{"formula": "Mg9Fe3Al8Si12O48", "sg": "P1", "xc": "r2SCAN+U", "distance to the next valence band of its spin [eV]": 0.00, "distance to the valence top of the other spin [eV]": 0.02}